Relaxed structures from a DFT study of Mg on Si's site at the Si core of the 30° Shockley partial in SiC (F-43m)

They can include metastable forms and reference structures, such as a clean host or a free molecule. Learned potentials proposed many of the starting structures, and made any amorphous part.

The defect in the dipole's cell (C288MgSi287), relaxed in r2SCAN:
576
Lattice="16.4965 -15.1155 0.7512 15.6266 15.1155 -0.6638 0 0 12.3218" pbc="T T T"
C 9.607 7.226 -0.271
C 20.319 7.228 -0.17
Si 11.404 7.849 -0.189
Si 22.089 7.869 -0.228
C 11.422 9.745 -0.173
Si 13.27 2.824 -0.087
Si 18.606 2.832 -0.067
C 13.221 4.71 -0.139
C 18.57 4.716 -0.117
Si 15.003 5.337 -0.117
Si 20.345 5.346 -0.15
C 14.985 7.224 -0.132
Si 16.767 7.849 -0.127
C 16.77 9.737 -0.106
Si 13.219 10.367 -0.112
Si 18.548 10.361 -0.125
C 18.567 12.248 -0.076
Si 11.666 0.3 0.044
Si 16.938 0.314 0.045
C 16.843 2.197 -0.05
C 13.266 12.26 -0.046
Si 15.068 12.896 -0.025
C 9.973 -0.362 0.115
C 15.176 -0.319 0.058
Si 9.987 -2.252 0.228
Si 20.643 -2.19 0.197
C 22.522 -5.336 0.323
C 24.329 -2.764 0.345
C 6.459 -5.382 0.448
Si 8.251 -4.813 0.364
Si 24.315 -4.691 0.392
C 8.272 -2.992 0.358
Si 4.705 -2.233 0.544
Si 26.169 -2.214 0.627
C 4.734 -0.336 0.654
Si 3.048 0.319 0.738
C 31.681 -0.323 0.836
C 26.354 -0.334 0.881
Si 29.931 0.32 0.881
C 3.238 2.21 0.909
Si 5.059 2.819 0.972
C 24.884 2.233 1.055
Si 26.571 2.89 1.074
C 5.098 4.712 1.058
Si 24.782 0.511 1.17
C 26.552 4.761 1.156
Si 6.904 5.315 1.191
Si 8.707 7.865 1.244
C 7.367 -0.501 1.257
C 8.784 2.145 1.318
C 10.524 4.7 1.331
Si 23.008 5.397 1.318
C 22.976 7.275 1.284
Si 10.564 2.808 1.387
C 15.901 4.711 1.432
C 21.238 4.729 1.378
Si 12.313 5.332 1.384
Si 17.678 5.338 1.424
C 12.303 7.224 1.366
C 17.656 7.223 1.409
Si 14.093 7.849 1.405
Si 19.434 7.849 1.382
C 14.104 9.741 1.428
C 19.429 9.732 1.397
Si 15.893 10.367 1.444
C 14.176 2.195 1.478
C 19.491 2.206 1.466
Si 15.947 2.825 1.481
Si 21.262 2.84 1.452
C 15.932 12.258 1.502
Si 17.721 12.893 1.491
C 12.524 -0.324 1.622
C 17.85 -0.32 1.598
C 23.2 -0.284 1.59
Si 9 0.268 1.571
Si 14.279 0.31 1.589
Si 19.605 0.326 1.583
C 14.407 -12.902 1.68
Si 16.191 -12.271 1.663
C 16.234 -10.381 1.725
Si 18.02 -9.754 1.739
Si 16.22 -4.719 1.74
C 16.175 -2.834 1.693
Si 12.609 -2.209 1.708
Si 17.944 -2.204 1.694
Si 12.691 -9.735 1.77
C 12.696 -7.854 1.791
C 18.034 -7.863 1.764
Si 14.466 -7.23 1.762
Si 19.821 -7.239 1.802
C 14.448 -5.346 1.752
C 19.815 -5.346 1.786
Si 10.888 -4.732 1.815
Si 21.603 -4.714 1.835
C 10.855 -2.85 1.78
C 21.575 -2.819 1.777
Si 7.358 -2.303 1.839
Si 23.361 -2.171 1.817
C 23.415 -7.889 1.922
Si 9.135 -7.245 1.898
C 9.125 -5.373 1.906
C 25.218 -5.338 1.969
Si 5.575 -4.762 2.006
C 5.587 -2.889 2.034
Si 27.025 -4.74 2.108
Si 5.797 0.273 2.111
C 27.061 -2.846 2.177
Si 28.879 -2.22 2.251
C 2.188 -0.326 2.271
Si 0.443 0.316 2.318
C 29.003 -0.321 2.397
Si 27.275 0.349 2.465
C 5.989 2.153 2.503
C 27.375 2.229 2.626
Si 25.644 5.397 2.726
Si 7.817 2.742 2.781
Mg 23.902 2.883 2.792
C 7.813 4.662 2.768
C 23.899 4.929 2.82
Si 9.606 5.317 2.844
C 9.607 7.225 2.811
C 13.218 4.706 2.942
Si 20.347 5.347 2.922
C 14.986 7.223 2.949
C 20.322 7.231 2.911
Si 11.403 7.85 2.893
Si 22.097 7.869 2.852
C 11.419 9.748 2.91
C 11.481 2.183 2.97
C 16.847 2.196 3.034
C 21.995 2.157 2.981
Si 13.264 2.818 2.996
Si 18.611 2.829 3.013
C 18.571 4.715 2.964
Si 15.002 5.334 2.964
Si 16.77 7.85 2.953
C 16.776 9.74 2.973
Si 13.216 10.369 2.969
Si 18.559 10.366 2.955
C 13.256 12.263 3.034
C 18.599 12.259 3.003
C 15.191 -0.321 3.134
C 20.493 -0.348 3.145
Si 11.584 0.302 3.136
Si 16.943 0.312 3.12
Si 22.206 0.373 3.084
Si 15.057 12.896 3.055
C 17.063 -12.905 3.193
Si 13.532 -12.26 3.24
Si 18.859 -12.276 3.207
C 13.513 -2.837 3.247
Si 15.272 -2.205 3.22
C 9.79 -0.342 3.216
C 13.568 -10.375 3.295
C 18.906 -10.385 3.281
Si 20.702 -9.766 3.338
Si 15.347 -9.749 3.275
C 15.355 -7.862 3.299
Si 11.807 -7.225 3.345
Si 17.134 -7.237 3.301
C 17.119 -5.351 3.29
C 11.793 -5.348 3.339
Si 13.554 -4.719 3.293
Si 18.898 -4.727 3.309
C 18.851 -2.846 3.257
Si 9.943 -2.219 3.313
Si 20.623 -2.211 3.278
C 20.72 -7.869 3.357
C 10.055 -7.845 3.403
Si 22.514 -7.247 3.435
C 22.518 -5.338 3.405
C 8.178 -2.815 3.45
C 24.32 -2.772 3.428
C 6.453 -5.368 3.532
Si 8.216 -4.735 3.45
Si 24.312 -4.697 3.475
Si 4.768 -2.242 3.62
Si 26.153 -2.207 3.704
C 4.946 -0.348 3.711
Si 3.147 0.303 3.8
C 26.314 -0.314 3.949
C 31.646 -0.323 3.916
Si 29.901 0.323 3.965
C 3.262 2.198 3.982
Si 5.074 2.808 4.045
C 5.104 4.707 4.13
Si 26.54 2.897 4.224
C 26.547 4.763 4.244
Si 6.906 5.314 4.268
Si 23.005 5.392 4.348
Si 8.708 7.867 4.325
Si 24.747 0.514 4.368
C 8.751 2.126 4.417
C 10.517 4.691 4.414
C 12.301 7.221 4.445
C 22.973 7.272 4.386
C 24.861 2.227 4.541
Si 10.551 2.794 4.474
Si 21.238 2.835 4.488
C 15.901 4.709 4.512
C 21.232 4.727 4.453
Si 12.31 5.327 4.465
Si 17.678 5.337 4.502
C 17.656 7.222 4.49
Si 14.092 7.848 4.485
Si 19.433 7.847 4.461
C 14.105 9.74 4.506
C 19.427 9.729 4.481
Si 15.894 10.367 4.521
C 14.178 2.194 4.556
C 19.476 2.202 4.578
Si 15.948 2.824 4.561
C 15.933 12.259 4.574
Si 17.723 12.895 4.562
Si 16.184 -12.269 4.742
C 12.531 -0.328 4.67
C 17.833 -0.325 4.679
C 23.162 -0.304 4.665
Si 14.282 0.308 4.65
Si 19.582 0.319 4.657
C 14.398 -12.901 4.76
C 16.23 -10.38 4.806
Si 18.016 -9.753 4.82
C 18.031 -7.863 4.845
Si 14.464 -7.232 4.845
C 14.446 -5.348 4.835
Si 16.217 -4.722 4.823
C 10.855 -2.856 4.835
C 16.169 -2.837 4.776
Si 12.609 -2.213 4.774
Si 17.936 -2.208 4.774
Si 8.929 0.26 4.823
Si 12.688 -9.736 4.854
C 12.693 -7.856 4.876
Si 9.132 -7.25 4.948
Si 19.819 -7.24 4.884
C 19.811 -5.349 4.867
Si 10.888 -4.737 4.88
Si 21.597 -4.718 4.919
C 21.564 -2.826 4.859
Si 23.347 -2.176 4.9
C 23.416 -7.89 5.001
C 9.125 -5.38 4.952
C 25.217 -5.335 5.051
Si 5.573 -4.767 5.099
C 5.575 -2.898 5.147
Si 7.336 -2.296 5.1
Si 27.02 -4.728 5.19
C 27.05 -2.823 5.261
Si 28.871 -2.212 5.333
C 2.199 -0.324 5.313
Si 0.448 0.316 5.37
Si 5.721 0.29 5.364
C 28.981 -0.315 5.485
Si 27.243 0.367 5.577
C 5.957 2.178 5.601
C 7.34 -0.489 5.68
C 27.41 2.24 5.73
C 7.808 4.671 5.85
Si 25.648 5.386 5.803
Si 7.798 2.757 5.872
Si 23.866 2.918 5.925
C 23.872 4.782 5.892
Si 9.605 5.319 5.925
C 9.608 7.228 5.891
Si 22.089 7.867 5.931
C 11.498 2.185 6.048
C 22.138 2.223 6.041
C 13.222 4.709 6.022
C 18.568 4.714 6.047
Si 15.003 5.336 6.044
Si 20.342 5.345 5.994
C 14.986 7.223 6.029
C 20.318 7.227 5.992
Si 16.768 7.849 6.033
Si 11.404 7.852 5.971
C 11.421 9.752 5.986
Si 13.219 10.371 6.046
Si 18.549 10.361 6.035
C 16.839 2.195 6.122
Si 13.27 2.823 6.075
Si 18.6 2.829 6.099
C 16.77 9.736 6.054
C 18.568 12.247 6.084
C 13.264 12.264 6.108
Si 15.067 12.897 6.131
C 15.173 -0.322 6.218
C 20.485 -0.312 6.21
Si 11.667 0.299 6.205
Si 16.932 0.31 6.203
Si 22.218 0.349 6.157
C 17.066 -12.905 6.265
Si 13.547 -12.257 6.329
Si 18.863 -12.276 6.281
C 13.499 -2.837 6.328
C 18.853 -2.835 6.337
Si 15.263 -2.207 6.302
C 9.974 -0.363 6.277
C 13.573 -10.372 6.378
C 18.908 -10.385 6.355
Si 20.704 -9.77 6.415
Si 15.349 -9.747 6.357
C 15.357 -7.86 6.38
C 20.722 -7.871 6.436
Si 11.794 -7.233 6.425
Si 17.136 -7.235 6.382
C 11.776 -5.351 6.42
C 17.121 -5.348 6.371
Si 13.545 -4.722 6.374
Si 18.9 -4.722 6.389
Si 9.987 -2.253 6.389
Si 20.623 -2.194 6.355
C 10.021 -7.854 6.485
Si 22.515 -7.247 6.515
C 22.518 -5.339 6.486
Si 8.251 -4.815 6.523
C 8.272 -2.993 6.52
C 24.316 -2.768 6.508
C 6.459 -5.383 6.616
Si 24.312 -4.691 6.557
Si 4.706 -2.234 6.704
Si 26.144 -2.175 6.801
C 4.735 -0.337 6.814
Si 3.049 0.319 6.897
C 31.676 -0.322 6.987
Si 29.924 0.323 7.036
C 26.287 -0.276 7.078
C 3.24 2.21 7.068
Si 5.061 2.82 7.132
C 5.1 4.713 7.218
Si 26.521 2.904 7.289
C 26.545 4.771 7.323
C 7.367 -0.501 7.418
C 24.743 2.365 7.442
Si 6.905 5.316 7.352
Si 22.989 5.396 7.446
Si 8.709 7.869 7.405
C 8.784 2.145 7.479
Si 10.564 2.808 7.548
C 10.524 4.7 7.492
C 21.231 4.732 7.535
Si 12.313 5.332 7.544
C 12.303 7.225 7.524
C 22.979 7.262 7.456
Si 19.432 7.85 7.541
C 14.175 2.194 7.642
C 19.506 2.205 7.646
Si 15.945 2.825 7.646
Si 21.259 2.852 7.58
C 15.901 4.71 7.594
Si 17.677 5.34 7.584
C 17.655 7.224 7.571
Si 14.093 7.85 7.564
C 14.105 9.742 7.586
C 19.428 9.732 7.559
Si 15.893 10.368 7.603
C 23.085 -0.308 7.686
Si 9 0.268 7.732
Si 19.591 0.323 7.736
C 15.932 12.259 7.659
Si 17.721 12.894 7.65
C 14.415 -12.901 7.842
Si 16.195 -12.271 7.824
C 12.525 -0.326 7.784
C 17.841 -0.32 7.761
Si 14.279 0.309 7.751
Si 24.718 0.547 7.751
C 16.235 -10.381 7.886
Si 18.02 -9.754 7.9
Si 12.69 -9.734 7.933
C 18.033 -7.864 7.925
Si 14.464 -7.231 7.924
C 14.446 -5.347 7.914
C 19.811 -5.348 7.947
Si 16.218 -4.72 7.902
C 10.854 -2.853 7.941
C 16.172 -2.835 7.855
C 21.556 -2.824 7.937
Si 12.608 -2.211 7.869
Si 17.939 -2.204 7.854
C 12.691 -7.855 7.953
Si 19.82 -7.24 7.963
Si 10.886 -4.735 7.974
Si 21.596 -4.715 7.997
Si 7.357 -2.303 7.999
Si 23.331 -2.161 7.963
C 23.416 -7.888 8.083
Si 9.133 -7.247 8.052
C 9.123 -5.378 8.067
C 25.22 -5.333 8.13
Si 5.574 -4.761 8.168
C 5.587 -2.889 8.196
Si 27.025 -4.727 8.266
C 27.064 -2.829 8.333
Si 5.797 0.274 8.271
Si 28.885 -2.215 8.409
C 2.19 -0.326 8.428
Si 0.446 0.316 8.473
C 29.03 -0.32 8.553
Si 27.302 0.336 8.636
C 5.989 2.154 8.664
C 27.387 2.23 8.787
Si 7.816 2.743 8.942
C 7.813 4.663 8.929
Si 25.659 5.392 8.888
Si 23.886 2.97 8.989
C 23.872 4.816 8.978
Si 9.607 5.317 9.004
C 9.608 7.226 8.971
Si 22.093 7.87 9.013
C 11.48 2.183 9.131
C 22.161 2.233 9.122
C 13.217 4.707 9.103
C 18.572 4.717 9.126
Si 15.001 5.336 9.125
Si 20.341 5.352 9.083
C 14.985 7.225 9.109
C 20.321 7.233 9.072
Si 11.404 7.851 9.05
Si 16.768 7.851 9.114
C 11.421 9.748 9.065
C 16.775 9.741 9.134
Si 13.218 10.369 9.127
Si 18.558 10.367 9.115
Si 22.224 0.346 9.234
C 16.853 2.198 9.198
Si 13.262 2.818 9.157
Si 18.615 2.834 9.177
C 13.262 12.262 9.191
C 18.598 12.26 9.163
Si 15.062 12.896 9.214
C 15.193 -0.32 9.299
C 20.492 -0.308 9.306
Si 11.584 0.301 9.297
Si 16.947 0.314 9.287
C 17.071 -12.904 9.35
Si 13.539 -12.26 9.398
Si 18.863 -12.274 9.367
C 18.909 -10.383 9.441
Si 15.35 -9.747 9.435
C 13.512 -2.84 9.409
C 18.856 -2.831 9.419
Si 15.272 -2.205 9.383
Si 20.63 -2.193 9.439
C 9.79 -0.343 9.377
C 13.572 -10.373 9.455
Si 20.704 -9.763 9.499
C 15.357 -7.859 9.46
C 20.723 -7.865 9.517
Si 11.801 -7.233 9.507
Si 17.137 -7.233 9.462
C 11.786 -5.356 9.5
C 17.122 -5.346 9.451
Si 13.552 -4.722 9.455
Si 18.902 -4.719 9.47
Si 9.943 -2.22 9.474
C 10.032 -7.861 9.567
Si 22.517 -7.241 9.595
C 22.523 -5.33 9.564
Si 8.216 -4.736 9.611
Si 24.318 -4.681 9.633
C 8.178 -2.816 9.611
C 24.333 -2.748 9.58
C 6.453 -5.37 9.693
Si 4.766 -2.241 9.78
Si 26.182 -2.186 9.877
C 4.945 -0.347 9.871
Si 3.146 0.304 9.961
C 31.664 -0.324 10.074
Si 29.924 0.321 10.123
Si 24.785 0.547 10.124
C 3.263 2.199 10.143
C 26.429 -0.314 10.176
Si 5.075 2.809 10.206
C 5.105 4.708 10.291
Si 26.548 2.911 10.363
C 26.556 4.776 10.402
Si 6.907 5.316 10.429
C 24.786 2.362 10.476
Si 22.992 5.399 10.543
C 22.98 7.264 10.537
Si 8.708 7.868 10.484
C 8.75 2.126 10.578
Si 10.55 2.794 10.635
C 10.517 4.691 10.575
C 21.233 4.735 10.617
Si 12.31 5.327 10.626
C 12.301 7.221 10.605
Si 14.091 7.848 10.646
Si 19.431 7.849 10.624
C 19.426 9.73 10.642
C 14.178 2.195 10.716
C 19.512 2.208 10.724
Si 15.947 2.826 10.721
Si 21.265 2.857 10.668
C 15.901 4.711 10.673
Si 17.677 5.34 10.665
C 17.655 7.224 10.65
C 14.104 9.741 10.667
Si 15.893 10.368 10.683
C 15.933 12.259 10.737
Si 17.723 12.895 10.724
C 12.532 -0.328 10.832
C 17.849 -0.317 10.849
C 23.218 -0.265 10.803
Si 14.283 0.309 10.813
Si 19.601 0.327 10.828
C 14.417 -12.901 10.91
Si 16.194 -12.268 10.899
C 16.175 -2.832 10.938
Si 12.609 -2.213 10.936
Si 17.944 -2.201 10.938
C 16.236 -10.378 10.965
Si 12.698 -9.73 11.014
Si 18.02 -9.75 10.98
C 12.695 -7.851 11.036
C 18.035 -7.859 11.005
Si 14.467 -7.228 11.006
Si 19.823 -7.235 11.044
C 14.448 -5.344 10.996
C 19.818 -5.34 11.027
Si 10.887 -4.737 11.043
Si 16.221 -4.717 10.984
C 10.855 -2.857 10.996
C 21.58 -2.808 11.016
Si 23.368 -2.144 11.047
Si 8.928 0.261 10.984
Si 9.134 -7.247 11.117
C 9.125 -5.38 11.113
Si 21.606 -4.705 11.076
C 23.417 -7.888 11.161
C 25.22 -5.333 11.208
Si 5.571 -4.765 11.259
Si 27.027 -4.737 11.348
C 5.574 -2.897 11.306
Si 7.335 -2.296 11.261
C 27.07 -2.845 11.42
Si 28.888 -2.216 11.495
C 2.201 -0.324 11.476
Si 0.451 0.316 11.534
Si 5.72 0.291 11.525
C 29.034 -0.323 11.651
Si 27.303 0.341 11.707
C 7.339 -0.488 11.84
C 5.956 2.178 11.762
C 27.434 2.227 11.844
Si 7.797 2.757 12.033
Si 23.9 2.923 12.035
C 7.807 4.671 12.011
Si 25.658 5.391 11.969
C 23.883 4.785 12.056
Si 9.604 5.319 12.086
C 11.497 2.185 12.209
C 22.165 2.239 12.204
Si 22.268 0.376 12.303
C 17.067 -12.904 12.427
Si 18.863 -12.276 12.443
C 20.532 -0.304 12.385
Si 13.56 -12.26 12.469
C 13.578 -10.373 12.535
C 18.909 -10.384 12.516
Si 15.353 -9.745 12.516
C 15.361 -7.858 12.54
Si 17.139 -7.232 12.543
C 17.126 -5.344 12.531
Si 13.547 -4.719 12.536
C 13.502 -2.835 12.489
C 18.867 -2.828 12.499
Si 15.266 -2.204 12.463
Si 20.705 -9.768 12.575
C 20.723 -7.869 12.596
C 10.025 -7.85 12.648
Si 11.797 -7.23 12.589
C 11.778 -5.349 12.581
Si 18.907 -4.716 12.55
Si 22.516 -7.246 12.675
